First-principles data

single Mo adatom on Al(111) with 0.25 ML Ru substituted into the top layer by r2SCAN+rVV10 (remark: this method missed its lab check on metal adatoms; functionals disagree on its spin; the added element's arrangement is assumed; one such structure, met by chance) => ΔE_ads relative to the free atom, after incorporation into or rearrangement of the surface -4.052 eV